Computed values

Crystal  Symmetry  Method  Remark  Excess enthalpy over a mechanical mixture of Fm-3m PbF3 and Fm-3m PbCl3 [meV/atom]
PbCl2F  I4/mmm, #139  HSE06 hybrid DFT  doubtful: the cell and its end members may not have kept one structure  -9.176